crystal  space group  system  method  remark  net spin moment [Bohr magnetons per atom]
Bi<sub>2</sub>Fe  I4/mcm, no. 140  -  DFT-PBEsol  -  0.77
Co<sub>4</sub>Ni<sub>5</sub>  I4/mmm, no. 139  (001) face, 3.5 Å film  r2SCAN+rVV10  -  1.36
Co<sub>2</sub>Fe<sub>2</sub>Pd  -  (101)-cut slab, about 11 Å thick (on the ordered crystal's own axes), with Mn for the outermost Co  DFT (LDA)  -  2.02
MgAgAs-type ErPtSb  -  -  PBEsol+U  -  1.00
ClFeMoO<sub>4</sub>  P4/nmm, no. 129  2D sheet, 1 layer  HSE03  not the ground state  0.71
AlMg<sub>3</sub>Y<sub>3</sub>Zn<sub>2</sub>  -  (10-10)-cut slab, about 13 Å thick (on the ordered crystal's own axes), with Gd for the outermost Y  DFT-PBEsol  -  0.91
AsTiZr  -  (100)-cut slab, about 8 Å thick, with V for the outermost Ti  DFT-r2SCAN  doubtful  0.43
HfO<sub>6</sub>Pb<sub>2</sub>Ru  I4/m, no. 87  -  TM  -  0.20
Fe<sub>2</sub>Ir<sub>3</sub>Zn  P4/mmm, no. 123  (110) face, 7.6 Å film  DFT-PBEsol  -  0.78
TiVAl2  I4/mmm  (100) surface, 5.8 Å film  r2SCAN+D3(BJ)-ATM  doubtful  0.10
MnNi<sub>9</sub>Pt<sub>2</sub>  P-3m1, no. 164  (0001) face, 6.2 Å film  PBEsol+SOC  -  0.84
CoCu<sub>2</sub>Ni  P-6m2, no. 187  (11-20) face, 6.2 Å film  HISS  doubtful: the cells may be in different spin or electronic states, so their differences needn't come from the stated change  0.74
FeZr<sub>3</sub>  P4/mmm, no. 123  (110) face, 6.8 Å film  DFT-r2SCAN  doubtful  0.15
Ni<sub>5</sub>PPt<sub>6</sub>  Immm, no. 71  (001) face, 11.5 Å film  r2SCAN+rVV10  -  0.48
FeO<sub>6</sub>RuSr  P312, no. 149  -  DFT-PBEsol  doubtful  0.01
CrGaSe<sub>3</sub>  Cmc2<sub>1</sub>, no. 36  -  r2SCAN+rVV10  -  0.60
B<sub>2</sub>MoNi  -  (001)-cut slab, about 13 Å thick (on the ordered crystal's own axes), with Co for the outermost Ni  DFT-PBEsol  -  0.04
Co<sub>3</sub>Rh  P6<sub>3</sub>/mmc, no. 194  (0001) face, 8.1 Å film  MS-PBEl  -  1.64
PuB2C  R-3m  -  DFT-PBEsol  -  1.16
double perovskite La<sub>2</sub>NiO<sub>6</sub>Pt  -  (010) face, 5.7 Å film  DFT-r2SCAN  -  0.20
As<sub>2</sub>CoCr  Pmn2<sub>1</sub>, no. 31  (100) face, 10.4 Å film  HISS  -  1.07
CuFe<sub>4</sub>Ni<sub>3</sub>  Cmmm, no. 65  -  DFT-r2SCAN  -  1.70
EuFeO<sub>3</sub>  Pnma, no. 62  (100) face, 8.0 Å film  DFT-HSE06  not the ground state; doubtful: the result may owe much to the strain of another method's geometry  2.20
IrMoO<sub>6</sub>Ru  P3m1, no. 156  (11-20) face, 6.9 Å film  DFT-HSE06  doubtful  0.11